DFT results

With scalar-relativistic r2SCAN, we obtain for an isolated pair of neutral Br and Re atoms (lowest electronic state found) a highest occupied orbital energy (0.8 Å apart) of -4.56 eV, a highest occupied orbital energy (0.9 Å apart) of -4.61 eV, a highest occupied orbital energy (1 Å apart) of -4.53 eV, a highest occupied orbital energy (1.1 Å apart) of -3.99 eV, a highest occupied orbital energy (1.2 Å apart) of -5.13 eV and a highest occupied orbital energy (1.3 Å apart) of -4.30 eV.
Calculations on a C atom (bonded to H and 2 N, and to Ru of the surface) of intact adsorbed imidazole on clean Ru(0001) (surface coverage 0.99 nm⁻²) with PBEsol ΔSCF on r2SCAN+rVV10 geometries (remark: its lab check passed, but had no case like this) yield a core-level C 1s binding energy (from the Fermi level, calibrated to one measured line) of 285.94 eV.